First-principles data

1. ordered Ga2SiSe0.5S0.5 in I-4, tetragonal: PET-OMat-S (machine-learned potential) mean atomic volume 23 A^3/atom